We ran r²SCAN+rVV10 on the reaction SiH2(NEt2)2 → SiH(NEt2)2* + H* (SiH2(NEt2)2 = bis(diethylamino)silane) at a full inhibitor layer of (dimethylamino)trimethylsilane (bound by SiMe3(NMe2) → SiC5H14N* + ½ H2; 2.0 per nm²) on Mo(110) (clean surface) (simulation cell cross-section 1.54 nm²) (remark: the inhibitors move aside, over an unknown barrier) and found that its reacting Si-H distance at the transition state is 2.07 Å, its reacting Si-Mo distance at the transition state is 2.50 Å and its reacting H-Mo distance at the transition state is 3.20 Å.
When cubic Ni₂LiSi [Fm-3m] is calculated with r²SCAN + SOC (remark: not checked against measurements), the product ρλ of resistivity and mean free path (constant mean free path) is 6.34 ×10⁻¹⁶ Ω m².
When an O atom (neighbours Zn at 1.96 Å (which has 4 O), In at 2.04 Å (4 O), In at 2.13 Å (6 O), Zn at 2.15 Å (3 O); 2.62 Å from the defect) at an O vacancy (charge 0; the missing O was bonded to 1 In, 1 Ga and 2 Zn; nearest metals Zn at 1.7 Å, Ga at 1.8 Å, Zn at 2.3 Å, In at 2.4 Å and Zn at 2.9 Å) in amorphous InGaZnO₄ generated with a cooling rate of 3 K/ps is calculated with HSE06 ΔSCF on r²SCAN geometries (remark: not checked against measurements; a learned potential made the glass), the core-level O 1s binding-energy shift (relative to its element's mean in the defect-free film) is 0.30 eV.
We ran r2SCAN meta-GGA on a pair of substitutional silver (replacing copper) and interstitial carbon atoms in cubic Cu [Fm-3m] (separated by 2.16 Å, 4 host atoms adjacent to both, 5 Cu around C, 108-site supercell) (remark: not checked against measurements) and found that its binding energy (positive if they attract) is -0.456 eV.
When a scandium atom occupying a silicon lattice site in 4H-SiC (4H, Si(k) site, q = -1, defect concentration 1×10²⁰ cm⁻³, free-carrier scattering neglected) is calculated with HSE06 (partly with r²SCAN force constants) + T-matrix and Boltzmann transport (remark: the same calculation in r2SCAN missed its lab check on dopants that give free carriers; the defect's scattering is probably a little low; from a small supercell, whose images affect the defect strongly), the lattice thermal conductivity at 300 K (perpendicular to c) is 236 W/(m K) and the lattice thermal conductivity at 300 K (along c) is 198 W/(m K).
When Zn₀.₆₇Mg₀.₃₃O (wurtzite), Sn content 2.08% of cation sites, compensating cation vacancies 2.08% of cation sites (zero stress, single Zn₃₀Mg₁₆SnO₄₈ SQS, homogeneous polarization switching via the nonpolar h-BN-like phase) is calculated with r2SCAN meta-GGA (remark: not checked against measurements), the switching barrier is 28.1 meV per formula unit, the energy of the reversed state relative to the start, with the dopants left in place is 2.2 meV per formula unit and the spontaneous polarization (half the charge switched along c) is 73.8 μC/cm².
We ran RPBE//rev-vdW-DF2 on the reaction Si3H8* → SiH3SiH2SiH2* + H* on Si-terminated CoSi2(111) precovered with 16.1 Si per nm² (1.12 nm² cell) and found that its reverse activation barrier from the separately adsorbed products is 1.52 eV and its energy of the transition state relative to the gas-phase reactant is 1.00 eV.
When gaseous Nb(NtBu)(OH) (name: (tert-butylimido)(hydroxo)niobium) is calculated with ωB97X-D3(BJ) (remark: a ground state's spin is unsure), the zero-point energy is 3.792 eV.
When the reaction O-AlBr2* + H → O-AlBr* + HBr (ligand's removal by a hydrogen atom; following O-H* + AlBr3 → O-AlBr2* + HBr; the grafted Al is bonded to one O and one OH of the surface) on α-cristobalite SiO₂(101) at a hydroxyl coverage of 4.9 nm⁻² (one OH per silanol Si) (slab area 1.63 nm² per cell) is calculated with r²SCAN+rVV10 (remark: not checked against measurements; no other adsorption site was searched), the adsorption energy before reaction (negative if bound) is -0.10 eV.
We ran transition-state theory on rev-vdW-DF2//r²SCAN+rVV10 on the reaction [I]* + Ru(EtCp)2 → EtCp* + [I]Ru(EtCp) (Ru(EtCp)2 = bis(ethylcyclopentadienyl)ruthenium) at a full inhibitor layer of iodoethane (bound by EtI → C2H4* + I* + ½ H2; 2.5 per nm²) on Ru(0001) (clean surface) (surface cell area 1.57 nm², p = 10 Pa) (remark: not checked against measurements; from a constrained structure, not a true saddle; with estimated vibrations) and found that its log10 of the rate constant of the reaction from the adsorbed state in s⁻¹ (250 °C) is -14.2.
When the reaction Ga* + 3 F* + TMEDA(g) → Ga vacancy + GaF3(TMEDA)(g) (TMEDA = tetramethylethylenediamine) at a top Ga atom (originally bonded to 5 F) on GaF₃(01-12) surface at its five-coordinated site (2.01 nm^2 surface supercell) is calculated with HSE06-D3(BJ)//r²SCAN+rVV10 (remark: not checked against measurements), the overall reaction energy per atom removed is 2.13 eV.
We ran DFT (PBEsol) on the complex formed by substitutional silicon and substitutional nitrogen in Ge (at the experimental lattice parameters, charge state +1, C_3v symmetry) and found that its bond length N-Si (at the defect, 64-site cell, one k-point) is 1.915 Å.
When a neutral Li atom interacting with a neutral Sb atom in vacuum (head-on impact, CM-frame energies, lowest electronic state obtained) is calculated with scalar-relativistic PBE0 (remark: not checked against measurements), the distance of closest approach (at 1000 eV) is 0.3344 Å and the distance of closest approach (at 3000 eV) is 0.202 Å.
We ran transition-state theory on ωB97M-V//r²SCAN+rVV10 on (cyclopentadienyl)tris(dimethylamido)hafnium adsorbed on a full inhibitor layer of butanoic acid (bound by nPrCOOH + OH* → C4H7O2* + H2O; 5.0 per nm²) on amorphous HfO2 with 6.7 OH per nm² (1.19 nm² cell, gas at 10 Pa) (remark: not checked against measurements; one patch of a glass that a learned potential made; with estimated vibrations) and found that its log10 of the equilibrium fractional coverage by the intact molecule, ignoring reactions (250 °C) is -6.8.
When interstitial O at the coincidence interface of Al-terminated θ-CuAl2(001) with O-terminated α-quartz SiO2(0001) (areal solute density 1/1.08 nm⁻², commensurate 3:5 surface cells, θ = 15°, ε(SiO₂) = 3.5%, -0.4%) is calculated with r2SCAN meta-GGA (remark: not checked against measurements; an idealized interface, with no sites tried inside the SiO2; the partner has distorted; the conductor would break within itself first; the fracture surfaces are metastable; the bare oxygen-rich face may have a lower form), the free-surface segregation energy from an interstitial site in bulk CuAl2 (negative if bound) (solute on the CuAl2 fracture surface) is -0.63 eV.
When the gas-phase dissociative ionization e⁻ + Ga(EtCp)Me → GaMe + EtCp⁺ + 2 e⁻ is calculated with PBE0-D3(BJ)//ωB97X-D3(BJ) (remark: not checked against measurements; a ground state's spin is unsure), the thermochemical threshold energy at 0 K is 9.06 eV.